* orthorhombic Cd₃Ga₅ (Pmm2): LDA (VWN) average DOS within approximately ±0.2 eV of the Fermi level 0.361 states/eV per atom
* monoclinic Sn₂Ge₃ (Cm): DFT-r2SCAN average DOS within approximately ±0.2 eV of the Fermi level 0.021 states/eV per atom
* cubic BP (Fm3̄m): DFT-r2SCAN average DOS within approximately ±0.2 eV of the Fermi level 0.344 states/eV per atom, average v_F 11.87 10⁵ m/s
* orthorhombic TaTiWMo (Pmmn), +1.5% uniaxial strain along [100]: DFT-r2SCAN average DOS within approximately ±0.2 eV of the Fermi level 0.957 states/eV per atom, E_strained − E_unstrained 2.000 meV atom⁻¹, uniaxial stress (+ tensile, − compressive) 2.884 GPa
* rhombohedral W₃Mo₄ (R3̄m): DFT-PBE average DOS within approximately ±0.2 eV of the Fermi level 0.778 states/eV per atom
* gamma-Nb4N3 (I4/mmm), +3% biaxial strain in the (001) plane, other dimensions held: DFT-PBEsol average DOS within approximately ±0.2 eV of the Fermi level 0.436 states/eV per atom, E_strained − E_unstrained 44.76 meV atom⁻¹, half-trace of the in-plane stress tensor (compression negative) 19.34 GPa
* trigonal Ta₂B (P3̄m1), on the lattice of Ta2C: WC average DOS within approximately ±0.2 eV of the Fermi level 0.626 states/eV per atom, average v_F 4.323 10⁵ m/s
* hexagonal Na₂PbSn (P6₃/mmc): DFT-PBEsol (remark: doubtful) average DOS within approximately ±0.2 eV of the Fermi level 0.376 states/eV per atom
* hexagonal NbN (P6₃mc): DFT-r2SCAN average DOS within approximately ±0.2 eV of the Fermi level 0.266 states/eV per atom, average v_F 3.417 10⁵ m/s
* monoclinic Si₄GeSn₃ (P2): revTPSS average DOS within approximately ±0.2 eV of the Fermi level 0.036 states/eV per atom
* Co2PtNi (Pmmm): DFT (LDA) average DOS within approximately ±0.2 eV of the Fermi level 1.180 states/eV per atom, average v_F 2.768 10⁵ m/s, spin polarization around the Fermi energy -71.79 %, max. atomic spin moment m_s 1.831 Bohr magnetons
* V4CN3 (Pm-3m): DFT-r2SCAN average DOS within approximately ±0.2 eV of the Fermi level 0.765 states/eV per atom
* rhombohedral GeSc₂Se₂Te₂ (R3̄m): DFT-PBEsol average DOS within approximately ±0.2 eV of the Fermi level 0.824 states/eV per atom
* hexagonal Pt₆TiSi₂ (P6̄): DFT-PBE average DOS within approximately ±0.2 eV of the Fermi level 0.224 states/eV per atom
* Nb6AlSb (Pm-3), +0.5% uniaxial strain along [111]: DFT-PBE average DOS within approximately ±0.2 eV of the Fermi level 1.386 states/eV per atom, E_strained − E_unstrained 0.092 meV atom⁻¹, uniaxial stress (+ tensile, − compressive) 0.501 GPa
* Ca6BiSiN2 (Fm-3m): DFT (LDA) average DOS within approximately ±0.2 eV of the Fermi level 0.488 states/eV per atom, isotropic shear modulus μ (Hill approximation) 49.89 GPa, E_Hill 119.9 GPa, elastic tensor component C11 135.6 GPa, elastic tensor component C12 32.77 GPa, elastic tensor component C44 48.90 GPa
* monoclinic Co₃Pd (C2/m), +1.5% biaxial strain in the (001) plane, other dimensions held: DFT-PBEsol average DOS within approximately ±0.2 eV of the Fermi level 1.021 states/eV per atom, spin polarization around the Fermi energy -71.90 %, max. atomic spin moment m_s 1.757 Bohr magnetons
* tetragonal YIn₃Te₄ (I422): DFT-r2SCAN average DOS within approximately ±0.2 eV of the Fermi level 0.396 states/eV per atom
* tetragonal InGa₂PBi₂ (I4̄m2), -3% biaxial strain in the (001) plane: DFT (LDA) (remark: doubtful: the average over energy may be far from the value at the Fermi level itself, and can even change the other way) average DOS within approximately ±0.2 eV of the Fermi level 0.190 states/eV per atom
* IrTe2 (P-3m1): WC average DOS within approximately ±0.2 eV of the Fermi level 0.596 states/eV per atom
* orthorhombic Ta₂Se₅ (Cmmm): DFT-PBEsol average DOS within approximately ±0.2 eV of the Fermi level 0.580 states/eV per atom
* Cr2AlB2 (Cmmm): DFT-PBE (remark: doubtful) average DOS within approximately ±0.2 eV of the Fermi level 0.513 states/eV per atom
* orthorhombic CrZn₂Te₃ (Imm2), at 3 GPa: DFT-PBEsol average DOS within approximately ±0.2 eV of the Fermi level 0.378 states/eV per atom, spin polarization around the Fermi energy 100 %, max. atomic spin moment m_s 4.119 Bohr magnetons
* monoclinic Pd₄SiGe₃ (Pm): DFT-PBEsol average DOS within approximately ±0.2 eV of the Fermi level 0.245 states/eV per atom
* fluorite-type LuH2 (Fm-3m), +1.5% biaxial strain in the (110) plane, other dimensions held: DFT-PBEsol average DOS within approximately ±0.2 eV of the Fermi level 0.196 states/eV per atom, average v_F 7.123 10⁵ m/s, E_strained − E_unstrained 3.350 meV atom⁻¹, half-trace of the in-plane stress tensor (compression negative) 3.410 GPa
* tetragonal Nb₃Mo₃C₄ (P4mm), at 5 GPa: DFT (LDA) average DOS within approximately ±0.2 eV of the Fermi level 0.484 states/eV per atom
* tetragonal NaSnP (P4/nmm), on the lattice of NaZnP: DFT-PBEsol average DOS within approximately ±0.2 eV of the Fermi level 0.661 states/eV per atom
* orthorhombic Mn₃Ni₃Sn₂ (Amm2), +1.2% biaxial strain in the (001) plane: vdW-DF-C09 average DOS within approximately ±0.2 eV of the Fermi level 0.913 states/eV per atom, spin polarization around the Fermi energy -9.78 %, max. atomic spin moment m_s 2.223 Bohr magnetons
* A15 Ti₃Ir: DFT-PBE average DOS within approximately ±0.2 eV of the Fermi level 1.393 states/eV per atom
* rhombohedral GaSnP₂ (R3̄m), at 7.5 GPa: DFT-PBEsol average DOS within approximately ±0.2 eV of the Fermi level 0.286 states/eV per atom, average v_F 10.09 10⁵ m/s
* ZrTi4N5 (C2/m), -3% uniaxial strain along [010]: DFT (LDA) average DOS within approximately ±0.2 eV of the Fermi level 0.386 states/eV per atom
* hexagonal TaC (P6₃/mmc), on the lattice of TaN: DFT-PBEsol average DOS within approximately ±0.2 eV of the Fermi level 0.605 states/eV per atom, average v_F 4.577 10⁵ m/s